DFT results

We ran r2SCAN+U on the (10-12) surface of K3NaNi4Si4O14 (P312) (remark: perhaps lowered by a distortion) and found that its surface energy is 0.78 J/m². We ran r²SCAN on the (011) face of Au₃Cu₆Pt₃Y (Imm2) and found that its surface energy is 1.36 J/m². We ran r²SCAN on the (211) face of O₄TiTl₄ (I-4) and found that its surface energy is 0.26 J/m². We ran r²SCAN on the (111) face of AlO₉V₃ (C2/c) (remark: may be polar) and found that its surface energy is 0.71 J/m². When the (001) face of CsO₈V₄ (Cm) is calculated with r²SCAN, the surface energy is 0.26 J/m². We ran r2SCAN+rVV10 on the (10-14) face of NaRhSSe (R3m) and found that its surface energy is 0.74 J/m². We ran r²SCAN on the (10-12) face of AsPt₂ (P6₃/mmc) (remark: perhaps lowered by a distortion) and found that its surface energy is 1.17 J/m². We ran r²SCAN on the (113) surface of SrCa(O2)2 (P4/mmm) (remark: perhaps lowered by a distortion) and found that its surface energy is 0.65 J/m². We ran r2SCAN+rVV10 on the (10-2) face of MoS₃ (P2₁/m) and found that its surface energy is 0.22 J/m². When the (20-21) surface of YZrRe3Os (P63mc) is calculated with r²SCAN, the surface energy is 2.67 J/m². When the (101) surface of V6TcRu (I4/mmm) is calculated with r²SCAN, the surface energy is 3.35 J/m². We ran r2SCAN+rVV10 on the (130) surface of LiZn3InS5 (I-4) and found that its surface energy is 0.71 J/m². When the (11-22) face of HoOsRe₃Sc (P6₃mc) is calculated with r²SCAN, the surface energy is 2.62 J/m². We ran r2SCAN+rVV10 on the (210) face of Nb₃Os₈Sc₃Sn₂ (Pm-3m) and found that its surface energy is 3.00 J/m². When the (100) surface of BaIrSi (Cmce) is calculated with r²SCAN, the surface energy is 0.53 J/m². We ran r²SCAN on the (0001) face of Be₈CoCu₃ (R3m) and found that its surface energy is 2.32 J/m². We ran r2SCAN+rVV10 on the (001) face of Cu₂Se₂Te (C2) and found that its surface energy is 0.37 J/m². We ran r2SCAN+rVV10 on the (100) surface of La3SnC (Pm-3m) and found that its surface energy is 0.90 J/m². When the (100) surface of CsSc3O5 (C2/m) is calculated with r2SCAN+rVV10, the surface energy is 0.49 J/m². When the (100) face of Ca₂DyO₆Ta (P2₁/c) is calculated with r²SCAN, the surface energy is 1.26 J/m². We ran r²SCAN on the (142) face of Al₃Ir₈Li₃Sn₅Ta₈ (Pmm2) (remark: may be polar) and found that its surface energy is 2.34 J/m². We ran r²SCAN on the (001) face of Al₂BiLaO₆ (Cmc2₁) (remark: perhaps lowered by a distortion) and found that its surface energy is 1.33 J/m². When the (201) face of Al₂P₄Sr₃ (C2/c) is calculated with r²SCAN, the surface energy is 0.72 J/m². When the (112) surface of Li4Cu2Zn7Al4Se16 (I-42m) is calculated with r²SCAN (remark: may be polar), the surface energy is 0.56 J/m².